Simulation summary

| formula | case | functional | remark | transition level above valence band of 4H-SiC (+2/0) [eV] |
|---|---|---|---|---|
| regular C-C bond with added O near the interface of SiO2 on the polar faces of 4H-SiC (model 4) | 1.1 Å into the 4H-SiC from interface 1, the Si face, (0001), of 4H-SiC against SiO2 | HISS | one site in one model; the passivant doesn't stay bonded at the defect; the defect moves or rebonds away from this site; includes a wider rearrangement of the stack; the same calculation in HSE06 missed its lab check | 1.19 |